Mn2CoNi in C2/m, monoclinic by DFT-PBEsol → average bond length from Co to its 12 closest atoms 2.428 angstrom, average bond length from Ni to its 12 closest atoms 2.434 angstrom
MnCo2Ni12 in C2/m, monoclinic by DFT-r2SCAN → average bond length from Co to its 12 closest atoms 2.483 angstrom, average bond length from Mn to its 12 closest atoms 2.487 angstrom
Ti2MoCo2IrSi3 in Pm, monoclinic by DFT-r2SCAN → average bond length from Co to its 12 closest atoms 2.635 angstrom, average bond length from Ir to its 12 closest atoms 2.669 angstrom
Fe5Co2Ni5 in C2/m, monoclinic by DFT-PBEsol → average bond length from Co to its 12 closest atoms 2.469 angstrom
Co5IrCu2Al6 in Pm, monoclinic by DFT-PBEsol → average bond length from Co to its 12 closest atoms 2.575 angstrom, average bond length from Ir to its 12 closest atoms 2.611 angstrom
Fe2Co5PtNi4 in P-1, triclinic by DFT-r2SCAN → average bond length from Co to its 12 closest atoms 2.524 angstrom
Y2AlCo2Ir in C2/m, monoclinic by DFT-r2SCAN → average bond length from Co to its 12 closest atoms 2.824 angstrom, average bond length from Ir to its 12 closest atoms 2.827 angstrom
MnCo3Ni6 in P2_1/m, monoclinic by DFT-r2SCAN → average bond length from Co to its 12 closest atoms 2.476 angstrom